Simulation summary

* V3GaC2 (space group P63/mmc): optB86b-vdW density of states within about 0.4 eV of the Fermi level 0.564 states/eV per atom
* ordered Si1.5Ge0.5C (space group No. 1): vdW-DF2 density of states within about 0.4 eV of the Fermi level 0.108 states/eV per atom
* TiCu6Al6 (space group No. 12), aluminum-site zinc (site 2 of 3), 1/12 substitution: HSE density of states within about 0.4 eV of the Fermi level 0.264 states/eV per atom
* Mg5Zn (space group Pmmm), Ag substituting for Zn, 1 in 12: HSE density of states within about 0.4 eV of the Fermi level 0.343 states/eV per atom
* CaPd2GeSi (space group No. 129), neutral calcium vacancy defect, 30-atom simulation cell: GGA-PBEsol density of states within about 0.4 eV of the Fermi level 0.497 states/eV per atom
* Ta2Nb2V3C7 (space group No. 166), vanadium-site lead (site 2 of 2), with 16.7% lead: r²SCAN density of states within about 0.4 eV of the Fermi level 0.411 states/eV per atom
* BaPdP (space group No. 187), neutral barium vacancy defect, 24-atom simulation cell: r²SCAN (remark: doubtful) density of states within about 0.4 eV of the Fermi level 0.670 states/eV per atom
* Ca6YSe8 (space group I4/mmm): GGA-PBEsol density of states within about 0.4 eV of the Fermi level 0.378 states/eV per atom